Calculated properties

Sn3W2O9 (P63/m), element: O | HSE06, with a core hole and no reference | site-averaged oxygen 1s XPS binding energy by the HSE06 core-hole method: 528.02 eV